PbCsI2Br in P4/mmm by HSE06@PBE → theoretical band gap 1.67 eV
PdNi2Cs2Se4 in C2/m by DFT (LDA) → theoretical band gap 0.61 eV